Calculated properties

Formula  Symmetry  System  Functional  Remark  Result
reaction H2* + Cl* → HCl* + H* on Si-terminated TaSi2(10-12) precovered with 9.2 Cl per nm²  -  in-plane cell area 1.53 nm²  harmonic transition-state theory on optB88-vdW//rev-vdW-DF2  the same calculation in rev-vdW-DF2 missed its lab check on clean surfaces' barriers; the surface itself rearranges; the layer rearranges into a lower form than its reference; the layer rearranges into a higher form than its reference, and a lower one may exist; an adsorbed state may be short-lived; the layer has a lower arrangement that the search missed; may include a further rebuilding of the surface; the layer is metastable  log10 of the forward rate constant in s⁻¹ (200 °C, per site at unit coverages) -4.5; log10 of the forward rate constant in s⁻¹ (300 °C, per site at unit coverages) -2.1; log10 of the forward rate constant in s⁻¹ (400 °C, per site at unit coverages) -0.4
monoclinic hafnium oxide  #14  Ba–H defect pair (Ba_Hf–H_i), most stable geometry for each charge state  DD-r2SCAN  not checked against measurements  lowest principal value of the elastic dipole (positive if it expands the crystal) (charge -3, Fermi level at the valence band top) 25.9 eV; middle principal value of the elastic dipole (positive if it expands the crystal) (charge -3, Fermi level at the valence band top) 27.9 eV; highest principal value of the elastic dipole (positive if it expands the crystal) (charge -3, Fermi level at the valence band top) 39.9 eV
Al3O3N with an amorphous structure  -  reaction Al-O + NH3 → Al-NH2 + H-O of one molecule with one Al-O bond, for one typical Al–O bond of length 1.77 Å, Al bound to 3 O and 1 N, departing O bound to 3 Al, Al–O–Al angles of 112° and 114° to this bond  r2SCAN+rVV10  this method missed its lab check on reaction energies; a learned potential made the glass; other bonds change too; the search is unsure in glasses with a metal; the attacked bond doesn't fully break  reaction energy (from the free gas and the empty glass, negative if favourable) 2.15 eV
dried amorphous SiO2 substrate with exposed, strained silicon sites and 1.4 × 10¹⁴ free OH groups per cm²  -  surface O atom (bonded to 2 Si, and to Mg of the adsorbate; 0.5 Å below the adsorbate-free surface's top heavy atom) beside intact adsorbed MgCp2, adsorbate coverage of 0.69 per nm²  r2SCAN on r2SCAN+rVV10 geometries  one small patch, and a learned potential made the glass; the surface is metastable, as it has a lower form; partly dissociated, with a bond stretched by over 18%; at best metastable, as a reacted form is lower  Bader charge of O (ground state) -1.62 e; Bader charge of O (with the core hole, counting its charge) -0.94 e